We ran r2SCAN meta-GGA on the Ag<sub>i</sub> defect in lead zirconium oxide in Pbam, No. 55 and found that its distance from the Ag atom to its nearest neighbour, O (charge +3) is 2.01 Å, its distance from the Ag atom to its nearest neighbour, O (charge +1) is 2.17 Å and its distance from the Ag atom to its nearest neighbour, O (charge -1) is 2.44 Å.